InAlO3 (P6_3/mmc, hexagonal), temperature: 300 by Boltzmann equation in PET-MAD, on a structure that the potential relaxed and DFT didn't => MLIP-BTE ⟨κ_lat⟩ at 300 K 28.96 W m-1 K-1, lattice thermal conductivity along the most conductive direction at 300 K from the Boltzmann transport equation with a machine-learned potential 31.61 W m-1 K-1, lattice contribution to the thermal conductivity at 300 K, minimized over direction (Boltzmann equation, ML interatomic potential) 23.66 W m-1 K-1, κL anisotropy (max/min) at 300 K from the phonon BTE with an ML potential 1.34, average isotopically pure lattice thermal conductivity at 300 K (BTE, machine-learning potential) 29.04 W m-1 K-1, phonon ⟨Γ/ω⟩ at 300 K (MLIP, BTE) 1.00 %
BiScO4 (P2/c, monoclinic) by r2SCAN meta-GGA => crystal density 6.97 g cm⁻³, energy above the lowest-energy combination of other phases 23 meV per atom, cohesive energy per atom 5.08 eV/atom